Simulation summary

At the r2SCAN+U level, double perovskite Ba2CoReO6 shows a magnetization M of 0.2 μB/atom. According to HSE06+SOC, CB electrons in orthorhombic CaAgAsO$_4$ [Cmcm] has a maximum S²σ/τ at 300 K of 2.6 ×10¹⁰ W/(m K² s), a maximum S²σ/τ at 600 K of 7.3 ×10¹⁰ W/(m K² s) and a maximum S²σ/τ at 900 K of 13 ×10¹⁰ W/(m K² s).